{"compound": "LaBiAl2O6", "space_group": "I-42m", "system": "+1.5% [100] uniaxial strain", "method": "LDA", "remark": "doubtful", "hole effective mass mh* harmonically averaged over directions [mₑ]": 1.690}
{"compound": "AgFeO2", "space_group": "Cmcm", "system": "+1% uniaxial strain along [100]", "method": "PBE", "highest Γ-point phonon frequency of the simulation cell [cm^-1]": 565.3, "highest spin magnetic moment among all atomic sites [μ_B]": 3.607, "strain energy per atom [meV/atom]": 0.501}